Computed values

In the lab, Sn (Fd-3m) shows a bulk modulus of 42.6 GPa (α (diamond cubic)). At the GFN1-xTB (tight binding) level, diamond cubic Sn shows a bulk modulus K of 59 GPa.
At the DFT-PBE level, S8SnTi2W (C2/m) shows a bulk modulus K of 37 GPa.